Computed values

According to golden rule with model ε(q) on k·p from HSE with spin-orbit coupling, exact exchange interpolated by composition, the InAs structure under an imposed strain of +1.25% has a log₁₀ C_p (direct Auger) of -26.62 cm⁶/s.